Calculated properties

## Hf2AlGe4 (P-4m2), Zr substituting for Hf, 1 in 8
GGA-PBEsol results
substitutional energy: -0.37 eV

## 2H-AgAlO2, point defect B_Al, 1/8 substitution
r2SCAN meta-GGA results
remark: doubtful
substitutional energy: 4.33 eV

## alpha-SnO (P4/nmm), Te substituting for Sn, 1 in 16
r2SCAN meta-GGA results
remark: doubtful: it includes the strain energy of another functional's geometry
substitutional energy: 3.50 eV

## Ge6SSe3Te2 (P3m1), Bi substituting for Te (site 2 of 2), 1 in 6
r2SCAN meta-GGA results
substitutional energy: 0.97 eV

## FeF2 (Pa-3), Al substituting for Fe, 1 in 16
r2SCAN meta-GGA results
substitutional energy: -6.22 eV

## ordered Sn0.25Ge0.25Si0.5O2 (No. 81), point defect H_O (next to 1 Si), 1/16 substitution
SevenNet-l3i5 (machine-learned potential) results
substitutional energy: 3.61 eV

## Ca2PdAl3 (No. 194), point defect Sr_Ca, 1/12 substitution
r2SCAN meta-GGA results
substitutional energy: 0.52 eV

## Sc3Cu2Zn3 (P-62m), Ga substituting for Zn, 1 in 9
r2SCAN meta-GGA results
substitutional energy: -0.60 eV

## Nb3Au2 (I4/mmm), Li substituting for Au, 1 in 10
HSE06 hybrid DFT results
substitutional energy: 0.52 eV

## GaAl3N4 (P21), Si substituting for Ga, 1 in 4
PET-OMAD-S+D3(BJ) (machine-learned potential) results
substitutional energy: -1.13 eV

## Hf2ZrTi3N6 (P3m1), V substituting for Hf (site 2 of 2), 1 in 8
MACE-MPA-0 (machine-learned potential) results
substitutional energy: 1.64 eV

## NbMoGe4 (C2/m), Re substituting for Mo, 1 in 6
optB88-vdW results
remark: doubtful: it includes the strain energy of another functional's geometry
substitutional energy: 0.67 eV

## Sc3Rh2In3 (No. 189), point defect Sn_In, 1/9 substitution
r2SCAN meta-GGA results
substitutional energy: -0.18 eV

## ordered Mg0.5Zn1.5LaGa2 (No. 21), point defect Sn_Ga (site 2 of 3), 1/12 substitution
GGA-PBEsol results
substitutional energy: 0.16 eV

## InGa5Se2S4 (Cm), Te substituting for Se (site 2 of 2), 1 in 6
PET-MAD-S 1.6+D3(BJ) (machine-learned potential) results
substitutional energy: 0.70 eV

## SnTiO3 (No. 2), point defect Pb_Sn, 1/6 substitution
DFT-LDA results
remark: doubtful: it includes the strain energy of another functional's geometry
substitutional energy: -0.08 eV

## Pt3Ag5 (R-3m), Cd substituting for Ag (site 1 of 3), 1 in 20
PET-OMat-S (machine-learned potential) results
substitutional energy: -0.59 eV

## RhCo5Al6 (No. 123), point defect Sn_Al (site 1 of 3), 1/24 substitution
GGA-PBEsol results
substitutional energy: 1.72 eV

## MgHfAl2 (No. 123), point defect Ag_Mg, 1/8 substitution
OFR2 results
remark: doubtful: it includes the strain energy of another functional's geometry
substitutional energy: -0.21 eV

## ordered BeGe0.5Si0.5P2 (No. 82), point defect S_P, 1/16 substitution
HSE06 hybrid DFT results
remark: doubtful: it includes the strain energy of another functional's geometry
substitutional energy: 0.72 eV

## GaAl2PSb2 (No. 8), point defect Si_P, 1/6 substitution
PET-MAD-S 1.6 (machine-learned potential) results
substitutional energy: 1.51 eV

## Ni5Al2Ge (No. 12), point defect Zn_Al, 1/8 substitution
r2SCAN meta-GGA results
substitutional energy: 0.69 eV

## Ca3Mg2Ag (P4/mmm), Zn substituting for Mg, 1 in 8
GGA-PBEsol results
substitutional energy: -0.09 eV

## TiZrTaSe6, point defect Cd_Ti in a sheet, 1/4 substitution
DFT-LDA results
remark: doubtful: it includes the strain energy of another functional's geometry
substitutional energy: 3.27 eV

## SrPdSi (P213), Pt substituting for Pd, 1 in 16
r2SCAN meta-GGA results
substitutional energy: -0.85 eV

## La2AsSe (No. 141), point defect Sb_As, 1/8 substitution
MS1 results
remark: doubtful: it includes the strain energy of another functional's geometry
substitutional energy: 0.90 eV

## ordered Mg0.125Zn0.875S0.875Se0.125 (No. 156), point defect Br_S (site 6 of 7), 1/21 substitution
r2SCAN+D3(BJ)-ATM results
substitutional energy: 2.40 eV

## SrAgO2 (No. 12), point defect Pt_Ag (10-fold site), 1/6 substitution
MACE-MPA-0 (machine-learned potential) results
substitutional energy: -0.87 eV

## fluorite-type PtSn2 (Fm-3m), Ta substituting for Sn, 1 in 16
DFT-LDA results
remark: doubtful: it includes the strain energy of another functional's geometry
substitutional energy: 0.51 eV

## SrCeI4 (No. 15), point defect Lu_Sr, 1/4 substitution
MACE-MPA-0 (machine-learned potential) results
substitutional energy: 2.42 eV

## In4NP2As (No. 1), point defect Fe_In (site 3 of 4), 1/16 substitution
r2SCAN meta-GGA results
substitutional energy: 1.42 eV

## Sc2CdSnO6 (R3), Ti substituting for Sc (site 2 of 2), 1 in 8
r2SCAN+D3(BJ) results
substitutional energy: 2.40 eV